DFT results

a-InGaZnO4 (cooling rate 3 K/ps), Zn atom (bonded to 4 O; 3.53 Å from the defect) at interstitial H (charge -1; as a hydroxyl; nearest metals Ga at 2.4 Å, In at 2.5 Å, In at 2.8 Å, In at 3.2 Å and Zn at 3.3 Å) | r²SCAN (remark: such values missed their lab check; a learned potential made the glass; it may ionize in a larger cell; metals trap two of the electrons, and in HSE06 such forms are almost never as stable as charge +1; includes a lasting rearrangement of the glass) | quadrupole coupling C_Q of ⁶⁷Zn -18.6 MHz | field-gradient asymmetry η 0.45
gas-phase reaction Si(OMe)3(OEt) → Si(OH)(OMe)3 + C2H4 | PBE0-D3(BJ) (remark: not checked against measurements) | activation enthalpy at 298 K (one step) 256.8 kJ/mol | activation entropy at 298 K and 1 bar (one step) 0 J/(mol K)
In-Ga-Zn oxide (amorphous, 4:2:3 metal atomic ratio), Zn atom (bonded to 4 O; 3.99 Å from the defect) at interstitial H (charge +1; as a hydroxyl; nearest metals Zn at 2.2 Å, Zn at 2.6 Å, In at 2.6 Å, In at 2.7 Å and In at 2.8 Å) | r²SCAN (remark: not checked against measurements; a learned potential made the glass; without the cell's charged background, about 0.2 eV higher per unit of positive charge; with the core hole its sign may differ) | initial-state Zn 1s binding-energy shift (relative to its element's mean in the defect-free film) -0.10 eV | initial-state Zn 1s binding-energy shift (relative to the same atom without the defect) 0.09 eV
F_Al in IrAl(110) (Al/Ir-terminated, site depth 4.4 Å) | r²SCAN+rVV10 on rescaled rev-vdW-DF2 geometries (remark: the same calculation in rev-vdW-DF2 missed its lab check on pure metals) | substitution energy (F taken from gaseous HF minus ½ H2, Al returned to solid Al) 6.18 eV
germanium [Fd-3m, no. 227], tensile axis ∥ [211], all other σij = 0 | r²SCAN | volume change (at 15% tensile strain) 10.2 % | volume change (at 17.5% tensile strain) 11.8 % | volume change (at 20% tensile strain) 13.3 % | volume change (at 22.5% tensile strain) 14.6 %
molybdenum [Im-3m, no. 229], uniaxial strain ⊥ (111), zero transverse strain | r²SCAN (remark: past the first instability in r2SCAN) | distance between the Mo-Mo neighbours that the load stretches most (at 15% tensile strain) 3.139 Å | distance between the Mo-Mo neighbours that the load stretches most (at 18% tensile strain) 3.220 Å | distance between the Mo-Mo neighbours that the load stretches most (at 21% tensile strain) 3.302 Å | distance between the Mo-Mo neighbours that the load stretches most (at 24% tensile strain) 3.384 Å | distance between the Mo-Mo neighbours that the load stretches most (at 27% tensile strain) 3.466 Å | distance between the Mo-Mo neighbours that the load stretches most (at 30% tensile strain) 3.548 Å
Cl2 adsorbed on hydroxylated hexagonal La2O3(0001) with 10.0 OH per nm², adsorbed without dissociation, 0.83/nm² | r²SCAN+rVV10 (remark: not checked against measurements; one of several forms of this termination; the surface is metastable, as it has a lower form; at best metastable, as a reacted form is lower in r2SCAN+rVV10; a bond of the surface opens) | adsorption energy (negative if bound) -0.87 eV
pristine CoSi2(111) terminated by a complete Si–Co–Si triple layer, O atom (in C4CoO4; bonded to C; O-C 1.18 Å) of reacted Co2(CO)8 (split into 2 × C4CoO4 (on Co and Si)), coverage = 0.91/nm2 | PBEsol ΔSCF on r²SCAN+rVV10 geometries (remark: not checked against measurements; other products may be lower) | core-level O 1s binding-energy shift (relative to O bonded to C in gaseous Co2(CO)8, the mean over its unlike such atoms, after adding the adsorbate-free surface's work function) -3.47 eV
H-passivated 4H-SiC(0001) with one H atom per top-layer Si, reaction Si-H* + MoOCl4 → Si-MoOCl3* + HCl, 0.98 nm² periodic slab model | HSE06-D3(BJ)//r²SCAN+rVV10 (remark: not checked against measurements; on the hexagonally stacked one of this polytype's two terraces; the product isn't quite the equation's) | reaction energy (from the separated reactants to the separated products) 1.33 eV
a-MoO3 with 4.1 OH/nm² (Mo native oxide model), reaction O-H* + MoCl5 → O-MoCl4* + HCl at a full inhibitor layer of aniline (bound by aniline + OH* → C6H6N* + H2O; 2.7 per nm²), less one molecule per cell,, lateral cell area 1.46 nm², under 10 Pa of gas | transition-state theory on HSE06-D3(BJ)//r²SCAN+rVV10 (remark: not checked against measurements; from a constrained structure, not a true saddle; one patch of a glass that a learned potential made; the constraint may raise the top; with estimated vibrations) | Arrhenius activation energy of the reaction from the adsorbed state (400 °C) 0.89 eV | log10 of the rate constant of the reaction from the adsorbed state in s⁻¹ (400 °C) 6.5 | log10 of the reverse rate constant in s⁻¹ (400 °C) 9.0 | log10 of the reaction probability per collision (400 °C) 0.0
gas-phase dissociative electron attachment e⁻ + AuMe(CNMe) → AuMe + CNMe⁻ (as loosely held pieces), CNMe: methyl isocyanide | ωB97M-V//ωB97X-D3(BJ) (remark: not checked against measurements) | thermochemical threshold energy at 0 K 2.05 eV
rutile germanium dioxide [P4_2/mnm, no. 136], vacancy on Ge's site, q = -4, defect density 1×10²⁰ cm⁻³, without phonon-carrier scattering, orientational average | PBEsol (partly with r²SCAN force constants) + T-matrix and Boltzmann transport (remark: the same calculation in r2SCAN missed its lab check on dopants that give free carriers; the defect's scattering is probably a little low; the change in the bonds probably reaches beyond the atoms calculated; a lower structure may have been missed; this charge state may not be the stable one) | lattice thermal conductivity at 300 K (free paths limited by boundaries to 20 nm) 10.2 W/(m K) | lattice thermal conductivity at 300 K (free paths limited by boundaries to 100 nm) 15.9 W/(m K) | lattice thermal conductivity at 300 K (free paths limited by boundaries to 1000 nm) 23.0 W/(m K)
single Sb atom on freestanding 1T-PtS2 monolayer with two S vacancies at nearest sites on opposite faces | HSE06+rVV10 on r²SCAN+rVV10 geometries (remark: not checked against measurements; the empty opening is metastable; leaving the opening costs more) | barrier to pass through the sheet from where it lands 1.73 eV
free-standing (-101) slab of monoclinic (P21/c) Hf0.5Zr0.5O2 with 8 cation layers, Hf and Zr ordered on alternate planes, bare slab biaxially strained by -3% | one-shot HSE06 on r²SCAN+rVV10 orbitals and geometries (remark: not checked against measurements) | surface energy (mean of both faces, relative to the equally strained crystal) 1.33 J/m² | energy relative to the bulk monoclinic (P21/c) phase without strain 401.2 meV per cation | energy of the equally strained crystal that it was cut from relative to the bulk monoclinic (P21/c) phase without strain 59.2 meV per cation
crystalline ScF3 [Pm-3m], etch reaction ScF3(s) + 3 HI(g) → ScI3(g) + 3 HF(g) | rev-vdW-DF2//r²SCAN+rVV10 (remark: only r2SCAN+rVV10 has a lab check's verdict) | overall reaction energy per atom removed 4.09 eV
β-gallium oxide, Re_Ga defect, 4i lattice site, nearest-neighbour shell of 6 O atoms, mean separation 2.00 Å | DD-RSH-CAM | distance from the Re atom to its nearest neighbour, O (charge +1) 1.99 Å | displacement of the Re atom from the lattice site (charge +1) 0.05 Å | distance from the Re atom to its nearest neighbour, O (charge 0) 2.02 Å | displacement of the Re atom from the lattice site (charge 0) 0.05 Å
surface step SiH3I(ads) → SiH2I(ads) + H(ads) on CsCl-structured RuSi(110) with mixed Ru/Si termination | harmonic transition-state theory on rev-vdW-DF2 (remark: this method missed its lab check on barriers; a pose with a barely broken bond is lower; it probably has a faster way to split) | log10 of the forward rate constant in s⁻¹ (200 °C) 10.6 | log10 of the forward rate constant in s⁻¹ (300 °C) 11.1 | log10 of the forward rate constant in s⁻¹ (400 °C) 11.5
In2O3 with an amorphous structure, O atom (bonded to 4 In at 2.15 to 2.34 Å), defect-free, melt-quenched sample 3 | r²SCAN with semicore states (remark: such values missed their lab check; a learned potential made the glass) | quadrupole coupling C_Q of ¹⁷O 1.74 MHz
the gas-phase ion-pair formation e⁻ + GaMe3(PMe3) → GaMe3⁻ + PMe3⁺ + e⁻ | B2GP-PLYP-D3(BJ)//ωB97X-D3(BJ) (remark: not checked against measurements) | thermochemical threshold energy at 0 K 8.70 eV
anatase TiO2 co-doped with 1 Sc and 1 P on Ti sites per 8 formula units, lowest-energy config. found, stress = 0, SG Cm | LDA (remark: not checked against measurements) | theoretical band gap 2.54 eV
reaction Hf(N(CH3)2)4* → Hf(CH3NCH2)(N(CH3)2)3* + H* on Hf/N-terminated HfN(100) | r²SCAN+rVV10//rev-vdW-DF2 (remark: this method puts whole depositions too far uphill; the program warned about an electronic state) | reaction energy (each species adsorbed separately) -1.00 eV
reaction cyclo[CH(SiCl)CHCHCHCH]* → cyclo[CH(Si)CHCHCHCH]* + Cl* on Ni/Si-terminated NiSi(010) (axes b < a < c) | RPBE//rev-vdW-DF2 | activation barrier from the adsorbed reactant 0.54 eV
substitutional Cl on the Ni sublattice at the Σ5 (310)/[001] STGB in fluorite NiSi2, solute replacing Ni at 0.6 Å from the GB plane, coverage of 1 atom per 0.92 nm² | r²SCAN (remark: not checked against measurements; the solute relaxes over 1 Å off that site) | segregation energy from a substitutional site in bulk NiSi2 (negative if bound) -2.64 eV
the reaction MoNF2* → MoNF* + F* on Mo/N-terminated β-Mo2N(001) | harmonic transition-state theory on optB88-vdW//rev-vdW-DF2 (remark: the same calculation in rev-vdW-DF2 missed its lab check on barriers) | log10 of the forward rate constant in s⁻¹ (200 °C) 7.0 | log10 of the forward rate constant in s⁻¹ (300 °C) 8.2 | log10 of the forward rate constant in s⁻¹ (400 °C) 9.0 | log10 of the backward rate constant in s⁻¹ (300 °C, per site at unit coverages) 7.3
hafnium oxide, recoiling O atom, monoclinic baddeleyite structure, axes a < b < c, β = 99°, bonded to 4 Hf, 192-atom cell at 0 K, kicked about 3° off the line of one of its bonds, towards that neighbour, 3° from pointing at a bonded neighbour, 53° from the c axis, on a line that passes 0.1 Å from the Hf atom 2.1 Å ahead, one trajectory after a recoil of 35.7 eV | r²SCAN molecular dynamics (remark: the pseudopotentials are a few % off in the closest collision) | potential energy over the perfect crystal's (at 27.86 fs) 13.06 eV | potential energy over the perfect crystal's (at 41.82 fs) 21.39 eV | potential energy over the perfect crystal's (at 62.64 fs) 23.04 eV | potential energy over the perfect crystal's (at 93.02 fs) 22.89 eV | potential energy over the perfect crystal's (at 140.23 fs) 20.75 eV | potential energy over the perfect crystal's (at 207.71 fs) 15.31 eV
transition state in the aqueous cleavage of the Si-O bond of Si(OSiH3)2(SiH3)-OSiH3 (a cluster model of silicon's native oxide) by water (helped by H3PO4), 3 further explicit waters, etchant at 1 mol/L, direct path with no adduct; at this point: Si-O forms, Si-O breaks and 3 H transfers | B3LYP-D4/C-PCM | Si-O distance (bond to the leaving group) 1.882 Å | magnitude of the imaginary frequency 296 cm-1 | Si-O distance (forming bond) 1.959 Å | angle between the forming bond and the bond to the leaving group 177 degrees
reaction cyclo[C(CH3)(NCH3)N(CH3)Si]* → SiN(C(CH3)(NCH3))(CH3)* on Ru(10-11) | rev-vdW-DF2 (remark: not checked against measurements; a pose with a barely broken bond is lower) | reaction energy (each species adsorbed separately) -0.42 eV
Zr6CoAs2 [P-62m], r2SCAN structure | LAK | mean Fermi velocity 3.51 ×10⁵ m/s
gaseous Hf(OMe)4(CO), name: carbonyltetramethoxohafnium | B2GP-PLYP-D3(BJ)//ωB97X-D3(BJ) (remark: not checked against measurements) | vertical ionization energy 9.63 eV | adiabatic ionization energy 8.68 eV | adiabatic electron affinity 0.29 eV | anion vertical detachment energy 1.55 eV
the reaction CH3NH* → CH2NH* + H* on Rh(111) | rev-vdW-DF2 (remark: this method missed its lab check) | activation barrier from the adsorbed reactant 0.58 eV
indium antimonide [F-43m, no. 216], intrinsic stacking fault on (111), normal strain of +3% across the plane (positive = tensile), σ⊥ held at the resulting value and its work included | HSE06 on r²SCAN geometries (remark: not checked against measurements; the cell has little or no gap) | fault energy 25.8 mJ/m²
gaseous Co(SiH3)(CO)4 | PBE0-D3(BJ) | dipole moment 0.40 D | HOMO energy -7.75 eV | theoretical HOMO-LUMO gap 6.48 eV | zero-point energy 157.3 kJ/mol | standard entropy at 298 K 446 J/(mol K) | harmonic wavenumber of the strongest infrared band 2119 cm-1